Relaxed structures from a DFT study of the aqueous cleavage of the Si-O bond of SiF3-OZr(OH)3 (a cluster model of a silicate of Zr) by acid hydrolysis with H3O⁺; 3 further explicit waters

They can include metastable forms and fragments. Learned potentials proposed many of the starting structures.

The reactants' complex (3 F, 12 H, 8 O, 1 Si and 1 Zr atoms, charge +1, singlet), relaxed in B3LYP-D4 in a continuum of water:
25
pbc="F F F"
O -0.397 1.314 0.294
Zr -0.352 -0.865 0.94
O -1.067 -0.396 2.709
O -0.418 -2.825 0.958
O 1.654 -0.564 1.289
Si 3.172 -0.569 0.92
F 3.66 -1.905 0.199
F 4.129 -0.399 2.183
F 3.591 0.61 -0.077
O -2.434 -0.838 0.044
O -3.024 1.763 -0.32
O 0.255 -1.039 -1.289
O 1.315 1.393 -1.826
H -1.291 1.66 0.058
H -1.25 0.393 3.235
H -0.369 -3.582 0.359
H 0.703 -0.246 -1.676
H -2.808 0.061 -0.152
H -2.591 -1.39 -0.739
H -3.281 2.088 -1.198
H 0.207 1.538 -0.457
H 1.194 1.929 -2.625
H 0.771 -1.818 -1.551
H -3.622 2.203 0.306
H 2.252 1.483 -1.582

The products' complex (3 F, 12 H, 8 O, 1 Si and 1 Zr atoms, charge +1, singlet), relaxed in B3LYP-D4 in a continuum of water:
25
pbc="F F F"
O 0.618 0.166 -1.499
Zr 1.698 0.263 0.462
O 2.262 2.114 0.291
O 2.798 -0.342 1.96
O 3.217 -0.671 -0.894
Si -2.956 -0.413 -0.435
F -1.881 -1.743 -0.282
F -4.04 0.879 -0.597
F -4.166 -1.471 -0.716
O 0.562 -1.668 0.648
O -2.57 0.021 1.141
O -0.117 0.993 1.468
O -2.01 0.134 -1.705
H -0.382 0.144 -1.591
H 2.038 3.022 0.053
H 3.091 -1.187 2.33
H 4.149 -0.721 -0.624
H 0.582 -2.121 1.507
H -0.363 -1.744 0.3
H 3.201 -0.549 -1.858
H 0.97 0.664 -2.254
H -3.107 0.751 1.487
H -1.022 0.569 1.387
H -0.251 1.952 1.536
H -2.32 0.957 -2.113

An intermediate (3 F, 12 H, 8 O, 1 Si and 1 Zr atoms, charge +1, singlet), relaxed in B3LYP-D4 in a continuum of water:
25
pbc="F F F"
O 2.359 -1.571 0.595
Zr 0.196 -1.25 0.168
O 0.126 -3.063 -0.538
O -1.936 -0.65 0.083
O 0.308 -0.131 -1.42
Si -0.07 1.177 -2.35
F -0.664 0.918 -3.855
F 1.497 1.285 -3
F -1.721 1.151 -1.773
O -0.482 -2.151 2.145
O 0.03 2.732 -1.728
O 0.588 0.415 1.557
O -0.337 2.751 0.986
H 2.959 -0.839 0.815
H 0.239 -3.994 -0.302
H -2.072 0.093 -0.561
H 0.212 1.346 1.376
H -0.922 -3.017 2.167
H -0.867 -1.617 2.86
H 0.881 3.162 -1.904
H 2.878 -2.247 0.128
H -1.285 2.828 1.177
H 0.82 0.34 2.495
H -2.472 -0.486 0.875
H -0.262 2.819 0.001

An intermediate (3 F, 12 H, 8 O, 1 Si and 1 Zr atoms, charge +1, singlet), relaxed in B3LYP-D4 in a continuum of water:
25
pbc="F F F"
O -0.792 2.235 -0.144
Zr -0.456 0.515 -1.47
O 0.382 1.375 -3.011
O -2.329 0.478 -1.973
O -0.802 -0.837 0.282
Si 0.023 -1.964 1.402
F -1.428 -2.284 2.076
F 0.762 -3.037 2.453
F 0.492 -2.876 0.117
O 0.178 -1.478 -2.267
O -0.117 1.834 2.322
O 1.551 0.584 -0.423
O 1.016 -0.702 1.866
H -1.664 2.661 -0.167
H 1.256 1.477 -3.412
H -3.265 0.448 -1.739
H -1.767 -0.931 0.349
H 0.357 -2.183 -1.613
H 0.86 -1.534 -2.957
H 0.564 2.439 2.656
H -0.522 2.136 0.834
H 1.579 0.242 0.504
H 2.097 1.385 -0.467
H 0.315 0.953 2.28
H 1.711 -0.935 2.502
